{"formula": "NbV7O8", "sg": "Cmm2", "xc": "DFT-HSE06", "energy of formation [eV/atom]": -2.33}
{"formula": "CaBiSiO4Cl", "sg": "P2/c", "xc": "r2SCAN+rVV10", "bulk modulus [GPa]": 104}
{"formula": "HgIn2Te4", "sg": "R-3m", "xc": "optB86b-vdW", "density [g/cm³]": 6.28, "energy above competing phases [meV/atom]": 97, "states at Fermi level [per eV per atom]": 0.13, "measured": "HgIn2Te4 (defect chalcopyrite (uncertain), I-4): density 6.3 g/cm³"}
{"formula": "VCo4(231) surface", "sg": "I4/m", "xc": "DFT-r2SCAN", "work function [eV]": 4.38}
{"formula": "Zr3Nb2Ge3", "sg": "Cmcm", "xc": "DFT-r2SCAN", "density [g/cm³]": 7.53, "energy above competing phases [meV/atom]": 22, "cohesive energy [eV/atom]": 6.00, "states at Fermi level [per eV per atom]": 0.43}
{"formula": "LaTeSO6", "sg": "C2/m", "xc": "r2SCAN+rVV10", "net moment [μB/atom]": 0.00}
{"formula": "VB4", "sg": "Pnnm", "xc": "DFT-r2SCAN", "energy of formation [eV/atom]": -0.32}
{"formula": "NbWMn4AlSi", "sg": "R3m", "xc": "r2SCAN+rVV10", "net moment [μB/atom]": 0.25}
{"formula": "FeWBr3Cl3", "sg": "Cc", "xc": "r2SCAN+U+rVV10", "bulk modulus [GPa]": 17}
{"formula": "Cd3OsO6", "sg": "Ia-3", "xc": "DFT-r2SCAN", "largest atomic moment [μB]": 0.96, "magnetisation [T]": 0.18, "size of the spin polarisation at Fermi level [%]": 100, "lead of parallel spins over the best other order [meV per magnetic atom]": 29.5}
{"formula": "PdNbO4", "sg": "Imm2", "xc": "DFT-r2SCAN", "remark": "the magnetic order is undecided", "largest atomic moment [μB]": 0.37, "magnetisation [T]": 0.13, "size of the spin polarisation at Fermi level [%]": 95, "lead of parallel spins over the best other order [meV per magnetic atom]": 2}
{"formula": "Sb2Si3S6", "sg": "P-1", "xc": "r2SCAN+rVV10", "net moment [μB/atom]": 0.00}
{"formula": "Cd3Cr8GeS16", "sg": "P-4m2", "xc": "DFT-HSE06", "theoretical band gap [eV]": 0.73}
{"formula": "Cu5P2", "sg": "Ibam", "case": "spin-unpolarized", "xc": "r2SCAN+rVV10", "theoretical band gap [eV]": 0.00}
{"formula": "SrZnAl2S5", "sg": "Pna21", "xc": "DFT-r2SCAN", "density [g/cm³]": 2.95, "energy above competing phases [meV/atom]": 85, "cohesive energy [eV/atom]": 4.26}
{"formula": "CoPd3Ge2", "sg": "P-62m", "case": "compare: mixture", "xc": "DFT-PBEsol", "volume in PBEsol [Å³ per atom]": 13.95, "formation energy in PBEsol [eV per atom]": -0.426, "largest moment on an atom in PBEsol [μB]": 0.38}
{"formula": "Ga2WN4", "sg": "P21", "xc": "r2SCAN+rVV10", "density [g/cm³]": 7.90, "energy above competing phases [meV/atom]": 106, "cohesive energy [eV/atom]": 5.33}
{"formula": "Pt2GaSe5F", "sg": "Pmm2", "xc": "r2SCAN+rVV10", "theoretical band gap [eV]": 0.14}
{"formula": "ScHf2O6", "sg": "P-62m", "xc": "DFT-r2SCAN", "largest atomic moment [μB]": 0.18, "magnetisation [T]": 0.13, "size of the spin polarisation at Fermi level [%]": 94, "lead of parallel spins over the best other order [meV per magnetic atom]": 6}
{"formula": "Sr3La3CoPd5As6", "sg": "P31m", "xc": "DFT-r2SCAN", "remark": "the magnetic order is undecided", "net moment [μB/atom]": 0.11}
{"formula": "Ba3Ni2SeO9", "sg": "R3m", "xc": "r2SCAN+U", "largest atomic moment [μB]": 1.63, "magnetisation [T]": 0.00, "lead of parallel spins over the best other order [meV per magnetic atom]": -7}
{"formula": "InMoO6", "sg": "P-1", "xc": "r2SCAN+rVV10", "theoretical least direct gap [eV]": 2.87}
{"formula": "NiAs-type chromium(II) selenide", "sg": "P63/mmc", "xc": "r2SCAN+rVV10", "density [g/cm³]": 5.72, "energy above competing phases [meV/atom]": 42, "cohesive energy [eV/atom]": 3.91, "states at Fermi level [per eV per atom]": 0.31, "measured": "density 6.1 g/cm³"}
{"formula": "B4CN4", "sg": "R-3c", "xc": "DFT-r2SCAN", "shear modulus [GPa]": 92, "Young's modulus [GPa]": 223}